Computed values

[DFT-PBEsol] InNiO3 [R3c], Co substituting for Ni, 1 in 8: a-axis lattice constant = 5.195 angstrom, c lattice constant = 13.30 angstrom, ⟨d⟩ from the doped site to its 6 NNs = 1.918 angstrom, relative change in mean atomic volume = -0.212 %
[DFT-r2SCAN] MgSb2F8, atomically thin sheet: a-axis lattice constant = 6.829 angstrom, b-axis length = 9.037 angstrom, thickness d from the bottommost to the topmost atom = 2.968 angstrom
[DFT-r2SCAN] copper selenophosphate [I-42m]: a-axis lattice constant = 5.497 angstrom, c lattice constant = 10.82 angstrom
[DFT-r2SCAN] In2Sb4Se4Te5, substitutional Ge impurity at the Sb site (Ge_Sb) (site 2 of 4) in a sheet, 1/8 substitution (remark: doubtful: the cells may differ in a second way, such as a distortion that only some of them made, so their differences needn't come from the stated change): a-axis lattice constant = 4.216 angstrom, b-axis length = 11.15 angstrom, thickness d from the bottommost to the topmost atom = 7.313 angstrom, ⟨d⟩ from the doped site to its 6 NNs = 2.876 angstrom, areal strain based on area per atom = 0.783 %